Simulation summary

crystal, system, functional, remark, "energy of the reversed state relative to the start, with the dopants left in place [meV per formula unit]", spontaneous polarization (half the charge switched along c) [μC/cm²]
"HfO₂:Er (Pca2₁, 6.25% cation-site substitution, 1.56% of O sites vacant for charge balance)", "(001) film at +2% biaxial strain, one quasi-random Hf30Er2O63 cell, uniform polarization reversal through the tetragonal structure", r2SCAN meta-GGA, "not checked against measurements; the tetragonal structure is no minimum here, so the path may pass by others", 14.0, 40.0
"HfO₂ (polar orthorhombic, No. 29) doped with La on 3.12% of cation sites and H on 1.56% of anion sites", "stress-free, one quasi-random Hf31LaO63H cell, uniform polarization reversal with the polar and spacer layers swapping roles", r2SCAN+rVV10, not checked against measurements, 15.6, 52.2
cation-codoped polar orthorhombic HfO₂ containing Y (6.25% of cation sites) and Nb (6.25% of cation sites), "(001) film at +2% biaxial strain, one quasi-random Hf28Y2Nb2O64 cell, uniform polarization reversal through the tetragonal structure", r2SCAN meta-GGA, "not checked against measurements; the tetragonal structure is no minimum here, so the path may pass by others", -2.9, 42.1
"ZrO₂ in the polar orthorhombic phase (space group Pca2_1, No. 29) with uncompensated V_O on 3.12% of O sites", "(001) film at +2% biaxial strain, Zr32O62 cell, uniform polarization reversal through the tetragonal structure", r2SCAN+rVV10, not checked against measurements; an electronic state is unsure; the tetragonal structure is distorted, 0.1, 48.8